First-principles data

compound & symmetry & case & method & result \\
\hline
BeZnPb2N4 & I-4 & - & DFT-HSE06 & calculated smallest direct gap 0.411 eV \\
CdHg2Zn3S6 & Pmm2 & - & PBEsol+D3(BJ) & calculated smallest direct gap 0.696 eV \\
Zn$_{5}$BeSSe$_{5}$ & No. 6 & - & DFT-HSE06 & calculated smallest direct gap 2.768 eV \\
In$_{2}$Al$_{2}$PAsSb$_{2}$ & No. 8 & -1.5% uniaxial strain along [100] & DFT-r2SCAN & calculated smallest direct gap 0.197 eV \\
PbCa$_{3}$F$_{8}$ & No. 221 & +1.6% biaxial strain in the (001) plane & DFT (LDA) & calculated smallest direct gap 5.285 eV \\
half-Heusler ScAuSn & F-43m & -3% uniaxial strain along [001] & DFT-HSE06 & calculated smallest direct gap 1.612 eV \\
HgCd$_{6}$Se$_{3}$Te$_{4}$ & No. 160 & - & HISS & calculated smallest direct gap 1.067 eV; hole mass (harmonic mean over directions) 0.258 m_e \\
CoSrO$_{6}$Cl & No. 149 & - & DFT-HSE06 & calculated smallest direct gap 4.031 eV \\